A neutral Zn-on-Al antisite (5-fold site) in Ca2MgZn4Al3 (P-4m2) (30-atom cell, from the pure elements) was studied in DFT-HSE06 (remark: doubtful: it includes the strain energy of another functional's geometry), where its defect formation energy equals 0.10 eV.